DFT results

At the r²SCAN+rVV10 level, a random alloy of InAsSb (Sb fraction 0.244) (F-43m, cubic) shows an E_form of -0.3 eV per atom. At the r²SCAN with HSE06 band edges level, Mn on Sn's site in TiSn7O16 (Immm) (site 2c at 0.5 0.5 0) shows a (-/0) charge transition level above the VBM of 3.04 eV and a (-/0) charge transition level below the CBM of 0.34 eV. According to r2SCAN, the (101) BaPdIn2Sn surface (I4mm, tetragonal) (terminated by a half layer of Ba over In) has a vacuum work function of 2.5 eV. At the r²SCAN with HSE06 band edges level, Va_O in Y4Hf3O12 (P-1, triclinic) (most favourable growth environment for this defect, position 2i, (x, y, z) = (0.33, 0.42, 0.53)) (remark: further charges may be stable) shows a defect formation energy of the +2 charge state for EF at the valence band edge of -7.00 eV, a defect formation energy of the +1 charge state for EF at the valence band edge of -3.17 eV and a defect formation energy of the 0 charge state for EF at the valence band edge of 1.06 eV. At the r2SCAN level, a neutral Zn vacancy in inverse spinel Zn2SnO4 (Imma) (site 4c at 0.25 0.25 0.25, Zn-rich) shows a formation energy of 5.7 eV. According to r²SCAN with HSE06 band edges, F_O in corundum-type Mg4Nb2O9 (6f position, fractional coordinates 0.29, 0, 0.25, optimal growth conditions for forming this defect) has a defect formation energy of the +1 charge state for EF at the valence band edge of -3.25 eV, a defect formation energy of the 0 charge state for EF at the valence band edge of 1.02 eV and a defect formation energy of the -1 charge state for EF at the valence band edge of 6.02 eV. At the HSE06 level, F on S's site in DyPSe3S (P-1) (remark: 4f levels left out) shows a (0/+) charge transition level above the VBM of 0.80 eV, a (0/+) charge transition level below the CBM of 1.33 eV, a (-/0) charge transition level above the VBM of 1.13 eV and a (-/0) charge transition level below the CBM of 0.99 eV. At the r2SCAN level, the (102) YScCu2As4 surface (P4mm, tetragonal) (terminated by As over ScCu) shows a vacuum work function of 4.3 eV. At the r2SCAN level, the (011) NaAg3O2 surface (Ibam, orthorhombic) (terminated by a half layer of Na over O, from the bulk band edges) shows an electron affinity χ of 3.0 eV. According to r²SCAN with HSE06 band edges, Zr_Nd in NdBi2O4Br (P4/mmm, tetragonal) (remark: further charges may be stable; 4f levels left out) has a (0/+) charge transition level above the VBM of 2.13 eV and a (0/+) charge transition level below the CBM of 0.01 eV. At the r2SCAN level, the (120) Ba4Ti3O10 surface (Fmm2, orthorhombic) (terminated by a half layer of O over BaO, Ti, a half layer of O, BaO, 2 O, Ti, a half layer of O and BaO, from the bulk band edges) shows a VBM depth below vacuum of 5.2 eV. According to r²SCAN with HSE06 band edges, N_W in Mg3WN4 (Pmn21, orthorhombic) has a zero-phonon transition energy for hole capture by the q = -1 defect of 2.61 eV, a lattice reorganization energy λ (h⁺ capture, initial q = -1) of 0.75 eV, a mean energy of the phonons coupled to hole capture by a centre of charge -1 of 60 meV, a lower bound on the Huang–Rhys factor S for hole capture in charge state -1 of 12.4, a ΔEb (classical, nonradiative hole capture, q = -1) of 1.16 eV and a free-to-bound emission peak (radiative hole capture, initial q = -1) of 1.87 eV. At the r²SCAN with HSE06 band edges level, N_S in Tb2Ti2O5S2 (I4/mmm, tetragonal) (in the growth regime where the defect forms most readily) shows an energy of defect formation with the Fermi level at the gap centre of 2.81 eV. According to r2SCAN, the (101) scheelite-type lithium scandium tetrafluoride surface (terminated by F over F, Li and F, from the bulk band edges) has a VBM depth below vacuum of 9.8 eV. According to r²SCAN+rVV10 with HSE06 band edges, Sn vacancy in Ca5Sn2As6 (Pbam) has a PL FWHM (300 K, hole capture, initial charge +1) of 0.25 eV. At the r²SCAN+U level, a random alloy of LaTi0.25Sc0.75O3 (Pnma, orthorhombic) shows an average magnitude of the local Ti spin moment (atomic spheres) of 0.66 Bohr magnetons. According to r²SCAN with HSE06 band edges, H_i in YPS (Pnma, orthorhombic) (in the growth regime where the defect forms most readily) has a defect formation energy of the +1 charge state for EF at the valence band edge of 0.67 eV, a defect formation energy of the 0 charge state for EF at the valence band edge of 1.55 eV and a defect formation energy of the -1 charge state for EF at the valence band edge of 2.76 eV. According to r²SCAN+rVV10, the (101) AgCuCdGeSe4 surface (I-4, tetragonal) (terminated by a half layer of Cd over Se, from the bulk band edges) has a VBM depth below vacuum of 5.1 eV. According to r2SCAN, the (131) Hf6C5O surface (C2/m, monoclinic) (terminated by Hf6C5O over Hf6C5O) has a γ_surf of 1.8 J/m2. According to r2SCAN, the (0001) MgPdF6 surface (R-3, rhombohedral) (terminated by a half layer of Mg over 3 F) has a γ_surf of 0.7 J/m2. At the r²SCAN+rVV10 level, the (116) In2AlSb3 surface (I-4m2, tetragonal) (terminated by In2AlSb3 over In2AlSb3, from the bulk band edges) shows a VBM depth below vacuum of 4.8 eV. At the HSE06 level, the Va_Al-N_O associate in α-aluminium oxide (R-3c, rhombohedral) (remark: N_O–v_Al can rearrange into a lower defect; shallow levels aren't counted) shows a highest stable q of 4 e. According to HSE06, the (110) Mg2SnSiP4 surface (I-4, tetragonal) (terminated by MgSiP2 over P, from the bulk band edges) has an electron affinity χ of 3.7 eV. At the r2SCAN level, the (001) YPd2O4 surface (I41/a, tetragonal) (terminated by a half layer of Pd over 2 O) shows a vacuum work function of 5.1 eV.